DFT results

## GdScO2 [No. 166], keeping the LuScO2 lattice
PBEsol results
lowest optical phonon at the zone centre (negative if imaginary): 124.2 cm⁻¹

## Ir3Sn2Pb [No. 155]
HSE06 results
density of states within about 0.4 eV of the Fermi level: 0.330 states/eV per atom

## Ta2CO [No. 156]
PBEsol results
lowest optical phonon at the zone centre (negative if imaginary): 99.52 cm⁻¹

## B3PAsSb [No. 44]
r²SCAN results
volume: 14 Å³ per atom